DFT results

At the r2SCAN+D3(BJ) level, Sn<sub>2</sub>TiS<sub>3</sub>Se<sub>3</sub> (P3m1) ((0001) biaxial strain, ε = -1.6%) shows a lattice constant a of 3.597 Å, a lattice constant c of 18.26 Å, a density of 5.019 g/cm³, a mean distance to the nearest neighbour of 2.567 Å, a shortest distance from Ti to its first shell of neighbours of 2.561 Å and a longest distance from Ti to its first shell of neighbours of 2.562 Å.